{"compound": "W2N", "space_group": "I4_1/amd, No. 141", "system": "isolated [001] nanowire with a diameter of 0.59 nm, made, 18 atoms/cell, cell formula W12N6", "method": "RPBE on rescaled r2SCAN geometries", "remark": "this method missed its lab check on elements' work functions; counted from a Fermi level inside its gap", "work function [eV]": 3.62}
{"compound": "Rh(100) surface carrying 0.9 adsorbed hydrogen atoms per nm², with no termination before adsorption", "system": "A = 1.15 nm² per surface cell", "method": "RPBE//r2SCAN+rVV10", "remark": "r2SCAN+rVV10 missed its lab check on level shifts", "work function Φ [eV]": 4.96, "Δφ vs. the unmodified surface [eV]": 0.04}
{"compound": "OsAl", "space_group": "Pm-3m", "system": "free-standing 0.57 nm diameter [111] nanowire, 10 atoms per repeat, as Al5Os5", "method": "PBEsol on rescaled r2SCAN geometries", "remark": "this method missed its lab check on elements' work functions; partly reconstructed from the ideal cut", "work function [eV]": 4.58}
{"compound": "Ru(10-10) surface carrying 8.7 adsorbed nitrogen atoms per nm², with no termination before adsorption", "system": "A = 0.92 nm² per surface cell", "method": "rev-vdW-DF2//r2SCAN+rVV10", "remark": "r2SCAN+rVV10 missed its lab check on level shifts; r2SCAN+rVV10's magnetism here may be an artefact", "work function Φ [eV]": 5.98, "Δφ vs. the unmodified surface [eV]": 0.97}
{"compound": "ZrSi2", "space_group": "Cmcm, No. 63", "system": "isolated [100] nanowire with a diameter of 1.32 nm, made, 30 atoms/cell, cell formula Zr10Si20", "method": "PBEsol on rescaled r2SCAN geometries", "remark": "this method missed its lab check on elements' work functions; partly reconstructed from the ideal cut", "work function [eV]": 4.25}
{"compound": "TaC", "space_group": "Fm-3m, No. 225", "system": "isolated [100] nanowire with a diameter of 0.44 nm, made, 6 atoms/cell, cell formula Ta3C3", "method": "PBEsol on rescaled r2SCAN geometries", "remark": "this method missed its lab check on elements' work functions", "work function [eV]": 3.92}
{"compound": "Co", "space_group": "P6_3/mmc, No. 194", "system": "suspended (0001)-oriented film, 0.79 nm in thickness,, 4 atomic planes, ordered array of 9.6 Cl adatoms per nm² on the upper surface", "method": "GGA-PBEsol", "remark": "this method missed its lab check on elements' work functions", "work function Φ averaged over both faces [eV]": 4.83}
{"compound": "Nb", "space_group": "Im-3m", "system": "free-standing 0.7 nm thick (110) film, 3 atomic layers, with 6.4 N atoms/nm² adsorbed in an ordered layer on the top face", "method": "PBEsol on rescaled r2SCAN geometries", "remark": "this method missed its lab check on elements' work functions", "work function Φ averaged over both faces [eV]": 4.59}
{"compound": "I/ZrN(100) with 2.4 I atoms nm⁻² adsorbed on the originally clean surface", "system": "A = 0.84 nm² per surface cell", "method": "RPBE//r2SCAN+rVV10", "work function Φ [eV]": 4.36, "Δφ vs. the unmodified surface [eV]": 2.23}
{"compound": "AuAl2", "space_group": "Fm-3m, No. 225", "system": "suspended (111)-oriented film, 1.73 nm in thickness,, atomic layers: 15, termination: Al on Au (both surfaces), as-cut outer layer spacing: 0.87 Å", "method": "r2SCAN meta-GGA", "remark": "this method missed its lab check on elements' work functions", "work function [eV]": 4.53}
{"compound": "single Cs atom on freestanding graphene with a divacancy reconstructed into three pentagons and three heptagons", "system": "as adsorbed, periodic sheet model with 70 atoms", "method": "r2SCAN+rVV10", "adatom-side work function [eV]": 3.27}
{"compound": "SiCl* on Si/Ti-terminated Ti5Si3(0001)", "system": "lateral cell area: 1.44 nm²", "method": "rev-vdW-DF2", "remark": "at best metastable in rev-vdW-DF2; lies above a mixture of thinner and denser layers in rev-vdW-DF2; the program warned about an electronic state", "electron work function at a surface coverage of 6.3 nm⁻² [eV]": 5.22, "mean Bader partial charge summed over each adsorbate, at 6.3 adsorbates per square nanometer [e]": -0.41}
{"compound": "Ni", "space_group": "Fm-3m, No. 225", "system": "suspended (100)-oriented film, 1.73 nm in thickness,, number of atomic layers N = 10", "method": "r2SCAN on rescaled PBEsol geometries", "remark": "this method missed its lab check on elements' work functions", "work function [eV]": 4.96}
{"compound": "Os2Al3", "space_group": "I4/mmm, No. 139", "system": "suspended (110)-oriented film, 0.88 nm in thickness,, number of atomic layers N = 4", "method": "r2SCAN meta-GGA", "remark": "this method missed its lab check on elements' work functions", "work function [eV]": 4.81}
{"compound": "Mo3Si", "space_group": "Pm-3n, No. 223", "system": "isolated [100] nanowire with a diameter of 0.78 nm, made, 16 atoms/cell, cell formula Mo12Si4", "method": "r2SCAN meta-GGA", "remark": "this method missed its lab check on elements' work functions; magnetic here, unlike the bulk, perhaps spuriously", "work function [eV]": 4.35}